{"compound": "TiSi2", "space_group": "Fddd, #70", "system": "interstitial boron atom (B_i), B2H6 and H2 partial pressures of 1 bar each, compound formation neglected", "method": "PBEsol on rescaled r²SCAN geometries", "remark": "not checked against measurements; beyond the dilute limit, so only a formal value", "log10 of the solubility in B atoms per host atom (100 °C)": -1.5, "log10 of the solubility in B atoms per host atom (400 °C)": 1.4, "log10 of the solubility in B atoms per host atom (800 °C)": 2.8}
{"compound": "a-InGaZnO4", "system": "O atom (bonded to 1 Ga and 2 Zn; 2.62 Å from the defect) at an O vacancy holding one H (charge +1; as H on metal; the missing O was bonded to 1 In, 1 Ga and 2 Zn; nearest metals Zn at 2.1 Å, Ga at 2.1 Å, In at 2.1 Å, Zn at 2.3 Å and Zn at 3.3 Å)", "method": "LAK on r²SCAN geometries", "remark": "such values missed their lab check; a learned potential made the glass", "quadrupole coupling C_Q of ¹⁷O [MHz]": 4.09}